First-principles data

[DFT-r2SCAN] LuFe2CrO6 (space group R3): theoretical density = 6.71 g/cm3, E_hull (compound itself excluded from the hull) = 61 meV atom⁻¹, cohesive energy per atom = 5.79 eV/atom